PBE0@PBE gives a 2D sheet of GaSe a CBM depth below vacuum of 2.97 eV.
MS2 gives a 2D sheet of MoSe₂ a CBM depth below vacuum of 3.93 eV.
PBE0@PBE gives a 2D sheet of ZrSn₂PtSe₈ (strained +2.25% along both in-plane axes) a CBM depth below vacuum of 5.10 eV.
LDA gives a sheet of Sb2Ge3O9 (+1.5% uniaxial strain in its plane, at right angles to a shortest lattice vector, other dimensions held) a CBM depth below vacuum of 2.57 eV.
PBE predicts that a 2D sheet of Pb₃GeSSe₂Te (remark: doubtful) has a CBM depth below vacuum of 3.49 eV.
HSE03 gives a 2D sheet of SnO₂ a CBM depth below vacuum of 5.57 eV.
WC predicts that a sheet of Ge2Bi2S5 has a CBM depth below vacuum of 5.17 eV.
PBEsol gives a 2D sheet of GaS a CBM depth below vacuum of 3.79 eV.